DFT results

r²SCAN+rVV10 run on SnAu₂Te (P2₁/m) finished: principal EFG component Vzz at the Au site = 19.9 ×10²¹ V/m², EFG asymmetry (Au) = 0.66, absolute value of the nuclear quadrupole coupling constant of gold = 263 MHz, highest nuclear quadrupole resonance frequency of gold = 141 MHz
r²SCAN+rVV10 run on BP (100)/Na₄OI₂ (001) interface finished: closest atomic contact across the interface = 3.12 Å, interface dipole (ID) = 0.63 eV
r²SCAN+rVV10 run on GaAuTe₂ (Ibam) finished: principal EFG component Vzz at the Au site = -41.1 ×10²¹ V/m², EFG asymmetry (Au) = 0.01, absolute value of the nuclear quadrupole coupling constant of gold = 543 MHz, highest nuclear quadrupole resonance frequency of gold = 272 MHz
r²SCAN shifted to the HSE06 gap run on BaAuPuS3 (Cmcm) finished: refractive index n along [100] at λ = 589 nm = 2.93, index of refraction along b at a wavelength of 589 nm = 2.64, refractive index nc at 589 nm = 2.89
r²SCAN run on IrRhCa₂N₂ (Pmmm) finished: principal EFG component Vzz at the Ir site = -58.8 ×10²¹ V/m², EFG asymmetry (Ir) = 0.06, absolute value of the nuclear quadrupole coupling constant of iridium = 1161 MHz, highest nuclear quadrupole resonance frequency of iridium = 581 MHz
r²SCAN+rVV10 and r²SCAN run on ε-indium monoselenide finished: polaron-renormalized hole effective mass = 0.29 m_0
r²SCAN run on Ti8IrPd3 (P4/mmm) finished: principal EFG component Vzz at the Ir site = -14.3 ×10²¹ V/m², EFG asymmetry (Ir) = 0.00, absolute value of the nuclear quadrupole coupling constant of iridium = 282 MHz, highest nuclear quadrupole resonance frequency of iridium = 141 MHz
r²SCAN run on β-zinc metaphosphate finished: rms displacement of Zn along the a axis at 298 K = 0.109 Å, √⟨u_b²⟩ of Zn at 298 K = 0.111 Å, rms vibrational amplitude of zinc in the c direction at 298 K = 0.122 Å, rms displacement of P along the a axis at 298 K = 0.100 Å, √⟨u_b²⟩ of P at 298 K = 0.101 Å, rms vibrational amplitude of phosphorus in the c direction at 298 K = 0.099 Å
r²SCAN+rVV10 with HSE06 band edges run on ilmenite-type SnTiO₃, H interstitial (remark: further charges may be stable) finished: transition level (−/+) below Ec = 0.59 eV
r²SCAN+rVV10 run on AlKH₄P₄O₁₄ (P1̄), at a temperature of 300 K finished: median heat-carrier MFP = 15 nm, median τ of heat-carrying phonons = 4.8 ps
r²SCAN run on PtNiSi (Pnma) finished: principal EFG component Vzz at the Pt site = -2.35 ×10²¹ V/m², EFG asymmetry (Pt) = 0.50
r²SCAN + SOC run on MnSnRuO6 (P42nm) finished: orbital moment of Mn for c-axis magnetisation = -0.014 μB, orbital moment of Ru for c-axis magnetisation = 0.034 μB, manganese orbital moment m_orb for S ∥ a = -0.014 μB, ruthenium orbital moment m_orb for S ∥ a = 0.009 μB
r²SCAN+rVV10 with HSE06 band edges run on ZrTe₃ (101̄)/BiAlO₃ (112̄0) interface (remark: this method failed a lab check: a barrier's change between two metals on one substrate) finished: φBn = 0.44 eV, φBp = 3.12 eV
r²SCAN + SOC run on Nb2Mn5AlB2 (P4/mbm) finished: magnetocrystalline anisotropy coefficient = 1.43 MJ/m³, magneto-crystalline anisotropy energy E_MCA = 0.26 meV per magnetic atom, μ₀H_a = 4.9 T, κ (magnetic hardness) = 1.82, theoretical maximum energy product = 108 kJ/m³
r²SCAN run on La4AuIn3 (P4/mmm), 197Au Mössbauer spectrum finished: Au quadrupole splitting = 0.54 mm/s, principal EFG component Vzz at the Au site = 5.09 ×10²¹ V/m², EFG asymmetry (Au) = 0.00
r²SCAN run on Mg₂NiH₄ (magnesium nickel hydride) (C2/c), at a temperature of 300 K finished: percentage contribution of four-phonon processes to the scattering of heat-carrying phonons = 24
r²SCAN + SOC run on Fe₁₅V₂Y₂ (R3̄m) finished: magnetocrystalline anisotropy coefficient = 0.31 MJ/m³, magneto-crystalline anisotropy energy E_MCA = 0.030 meV per magnetic atom, μ₀H_a = 0.54 T, κ (magnetic hardness) = 0.43, theoretical maximum energy product = 384 kJ/m³
r²SCAN run on ThLa₂S₅ (Pnma) finished: polaron-renormalized hole effective mass = 0.96 m_0
r²SCAN+rVV10 run on SiGe (110)/BiGaO₃ (001) interface finished: interface dipole (ID) = -0.02 eV
r²SCAN run on CuPdIrZr (Pmmm) finished: principal EFG component Vzz at the Ir site = -21.4 ×10²¹ V/m², EFG asymmetry (Ir) = 0.54
DD-RSH-CAM run on K₄SnO₄ (potassium orthostannate) (P1̄), vanadium at the Sn position (remark: further charges may be stable) finished: donor level (0/+) below Ec = 1.71 eV
r²SCAN run on AuPd₂Zr (I4/mmm) finished: principal EFG component Vzz at the Au site = -24.4 ×10²¹ V/m², EFG asymmetry (Au) = 0.00, absolute value of the nuclear quadrupole coupling constant of gold = 322 MHz, highest nuclear quadrupole resonance frequency of gold = 161 MHz
r²SCAN run on amorphous NbSmO4 on Ge (remark: a learned potential made the glass; this method failed its lab check) finished: insulator mass density ρ = 5.802 g/cm³, ε∞ of the gate dielectric = 4.195
r²SCAN + SOC run on Cr2Ni9Al (P4/mmm) finished: orbital moment of Cr for c-axis magnetisation = 0.004 μB, chromium orbital moment m_orb for S ∥ a = 0.003 μB
r²SCAN with HSE06 band edges run on BiMg₂O₆P (Pnma), Pb at the Bi position, growth conditions giving the lowest defect formation energy finished: formation energy with the Fermi level at midgap = 0.21 eV
r²SCAN run on Al₂AuSc (Cmcm) finished: absolute value of the nuclear quadrupole coupling constant of gold = 316 MHz, highest nuclear quadrupole resonance frequency of gold = 159 MHz
r²SCAN with HSE06 band edges run on Ca₄P₆O₁₉ (P1̄), N at the O position, 2i site at (0.39, 0.73, 0.72), under the growth conditions most favorable for the defect finished: formation energy with the Fermi level at midgap = 0.52 eV
r²SCAN + SOC run on C14 Laves phase Fe₂Ti (P6₃/mmc) finished: orbital moment of Ti for c-axis magnetisation = -0.016 μB, titanium orbital moment m_orb for S ∥ a = -0.017 μB
r²SCAN+rVV10 run on Y₄C₅ (010)/hexagonal GaN (0001)A interface finished: closest atomic contact across the interface = 2.03 Å, interface dipole (ID) = -0.41 eV
r²SCAN run on amorphous W38Mo36B26 (remark: a learned potential made the glass) finished: E-modulus = 214.299 GPa
HSE run on Ca2BiF (P21/c), Bi vacancy finished: double donor level (+/2+) above Ev = 0.43 eV, double donor level (+/2+) below Ec = 1.13 eV, donor level (0/+) above Ev = 1.45 eV, donor level (0/+) below Ec = 0.11 eV
r²SCAN with HSE06 band edges run on MgGeN₂ (magnesium germanium nitride) (Cm), Ge interstitial (remark: further charges may be stable) finished: transition level (2+/4+) above Ev = 0.90 eV, transition level (2+/4+) below Ec = 1.86 eV, transition level (0/2+) above Ev = 1.90 eV, transition level (0/2+) below Ec = 0.86 eV